Computed values

1. CdMn5Cl12 in C2/m, monoclinic: r2SCAN+U+rVV10 shifted to the HSE06 gap refractive index at 589 nm (perpendicular to the ab plane) 1.82, refractive index at 589 nm (along a) 1.87, refractive index at 589 nm (along b) 1.87
2. Sr3Ga2As4 in C2/c, monoclinic: r2SCAN+rVV10 electrons per atom (filled shells, Ga 4s) 1.1, band centre from the valence band top (filled shells, Ga 4s) -7.22 eV, electrons per atom (filled shells, Ga 4p) 1.9, electrons per atom (filled shells, As 4s) 1.6, band centre from the valence band top (filled shells, As 4s) -10.38 eV, electrons per atom (filled shells, As 4p) 4.3
3. Na2(NH3)8P3H3 in P21/m, monoclinic: r2SCAN with spin–orbit coupling valence spin splitting 0.00 meV, valence spin splitting coefficient α 0.00 eV Å, conduction spin splitting 0.00 meV, conduction spin splitting coefficient α 0.00 eV Å
4. K2LaYTe4 in P2/m, monoclinic: r2SCAN+rVV10 energy above hull 7 meV/atom, cohesive energy 4.25 eV/atom, density 4.62 g/cm³, formation energy with spin-orbit coupling -1.691 eV/atom